Computed values

* Ta$_{3}$CN$_{2}$ (Imm2, #44): DFT-PBEsol d$_{max}$ from C to its first coordination shell 2.171 Å
* Ba$_{2}$ZrTiO$_{6}$ (Amm2, #38), +1% equibiaxial strain in (001): rigid-ion Morse (force field) (remark: doubtful) average volume per atom 14.0 Å³/atom
* ScVInC (P-6m2): DFT-PBEsol average volume per atom 15.0 Å³/atom
* Sc$_{2}$GaN$_{3}$ (P$\bar{3}$m1, #164), +1% equibiaxial strain in (0001), other strain components zero: DFT-PBEsol strain-induced change in total energy 3.232 meV/atom, average in-plane stress (tensile positive) 5.258 GPa
* alpha-quartz GeO2 (P3221): DFT-HSE06 calculated smallest direct gap 5.138 eV; vs experiment: band gap 6.6 eV (hexagonal, quartz type)
* LaYO$_{3}$ (P3m1, #156): HSE06@PBE calculated band gap 5.85 eV
* Nb$_{3}$ZrO$_{8}$ (I$\bar{4}$2m, #121): DFT-PBEsol theoretical density 6.510 g/cm3, avg. NN distance r$_{NN}$ 2.013 Å, cell length a 5.011 Å, c 10.12 Å, average Nb-site bond length (4 nearest neighbors) 2.011 Å
* ordered W$_{0.5}$Mo$_{0.5}$N (P3m1, #156), -1.5% equibiaxial strain in (0001): PET-OMat-S (machine-learned potential) average volume per atom 10.0 Å³/atom
* ordered In$_{2}$S$_{2.5}$Se$_{0.5}$ (C2, #5), uniaxial [100] strain of +1%, laterally clamped: DFT (LDA) strain-induced change in total energy 0.848 meV/atom, tension-positive uniaxial stress 1.226 GPa
* Ni$_{3}$Zn$_{3}$GaAs (Amm2, #38): DFT-r2SCAN electronic density of states near the Fermi level (within about 0.2 eV) 0.414 states/eV per atom
* Cr$_{2}$MoO$_{9}$ (P4/mmm, #123): DFT-PBE formation energy per atom -1.49 eV per atom
* SbAl (I41/amd), on the lattice of TiAl: DFT-r2SCAN electronic density of states near the Fermi level (within about 0.2 eV) 0.393 states/eV per atom, avg. Fermi velocity v$_{F}$ 13.00 10⁵ m/s
* cubic ZnS, +1% equibiaxial strain in (001): Stillinger-Weber (force field) strain-induced change in total energy 1.011 meV/atom, average in-plane stress (tensile positive) 0.811 GPa
* Al$_{3}$P$_{2}$As (P3m1, #156), under uniaxial strain of -1.5% in the [1$\bar{1}$00] direction: PET-OMAD-S (machine-learned potential) average volume per atom 21.1 Å³/atom
* Ge3Si (P63mc): DFT-PBEsol average volume per atom 22.1 Å³/atom
* CrW$_{3}$C$_{2}$N$_{2}$ (Fmm2, #42): DFT-r2SCAN formation energy per atom -0.28 eV per atom